## hydroxylated monoclinic HfO2(-111) slab carrying 2.3 bridging and 2.3 terminal OH groups per square nanometer, band of the C-C stretch of CH3 bonded to C (mixed with the rock of CH3 bonded to C; the higher in wavenumber of 2 such; one mode per cell) at the reacting site after the step O-H* + Ru(EtCp)(dmpd) → O-Ru(EtCp)* + Hdmpd (dmpd = 2,4-dimethylpentadienyl), 1.3 nm² cell
rev-vdW-DF2 results
remark: such values missed their lab check in r2SCAN+rVV10; the product may have lower forms
harmonic wavenumber: 1050 cm-1